Calculated properties

## zinc blende gallium arsenide, point defect Co(i), charge +1, spin 1, about Td symmetry, nucleus: As with 4 Ga at 2.45 to 2.46 Å, 6.34 Å from the atom with the most spin, mean of 24 alike
hybrid DFT (HSE06) results
⁷⁵As nuclear quadrupole coupling constant: 3.58 MHz
nuclear quadrupole coupling asymmetry η: 0.82
local spin population from Voronoi analysis: 0.001 electrons